DFT results

the reaction Mo(PhMe)2(g) + 28 N2O(g) → Mo(s) + 14 CO2(g) + 8 H2(g) + 28 N2(g) was studied in CCSD(T) with measured sublimation enthalpies, where its reaction enthalpy at 298 K equals -84.43 eV. Within ωB97M(2) with measured sublimation enthalpies and rev-vdW-DF2's formation energy of the solid, the reaction Co(tmeda)Cl2(g) + Si3H8(g) → CoSi2(s) + tmeda(g) + SiCl2(g) + 4 H2(g) (tmeda: tetramethylethylenediamine) (remark: the same calculation in ωB97M-V missed its lab check) is found to have a reaction enthalpy at 298 K of -0.60 eV. the reaction Ru(Me-amd)2(CO)2(g) + 2 Al(CH3)3(g) → Ru(s) + 2 Al(Me-amd)(CH3)2(g) + C2H6(g) + 2 CO(g) (Me-amd: N,N'-dimethylacetamidinate) was studied in CCSD(T) with measured sublimation enthalpies, where its reaction enthalpy at 298 K equals -2.57 eV. the reaction Ir(acac)3(g) + 9 NH3(g) → Ir(s) + 9 HCN(g) + 6 CO(g) + 39/2 H2(g) (acac: acetylacetonate) was studied in ωB97M-V with measured sublimation enthalpies (remark: this method missed its lab check), where its reaction enthalpy at 298 K equals 22.37 eV. Within ωB97M(2) with measured sublimation enthalpies, the reaction Rh(hfac)(CO)2(g) + 1/2 Si2H6(g) → Rh(s) + SiH3OC(CF3)(CHC(CF3)(O))(g) + 2 CO(g) (hfac: hexafluoroacetylacetonate) (remark: the same calculation in ωB97M-V missed its lab check) is found to have a reaction enthalpy at 298 K of 0.23 eV. the reaction TiCpCl3(g) + 5/2 [AlCl3]2(g) + 15/2 H2(g) → Al3Ti(s) + AlCp(g) + AlCl3(g) + 15 HCl(g) was studied in ωB97M(2) with measured sublimation enthalpies and rev-vdW-DF2's formation energy of the solid (remark: the same calculation in ωB97M-V missed its lab check), where its reaction enthalpy at 298 K equals 19.21 eV. the reaction Nb(N(CH3)2)5(g) + 2 SiH3CH3(g) → NbSi2(s) + 5 CH3NCH2(g) + 9/2 H2(g) + 2 CH4(g) was studied in ωB97M(2) with measured sublimation enthalpies and rev-vdW-DF2's formation energy of the solid (remark: the same calculation in ωB97M-V missed its lab check), where its reaction enthalpy at 298 K equals 3.16 eV. the reaction 3 MoO2Br2(g) + 4 SiHCl3(g) + 4 H2(g) → MoSi2(s) + 2 MoOBr3(g) + 2 SiCl4(g) + 4 HCl(g) + 4 H2O(g) was studied in ωB97M(2) with measured sublimation enthalpies and rev-vdW-DF2's formation energy of the solid (remark: the same calculation in ωB97M-V missed its lab check), where its reaction enthalpy at 298 K equals 1.32 eV.